Computed values

## trigonal Al3InAs4 (space group P3m1), neutral v_As defect (site 2 of 4), periodic cell with 32 atoms
HSE06 hybrid DFT results
computed electronic gap between occupied and empty levels: 0.000 eV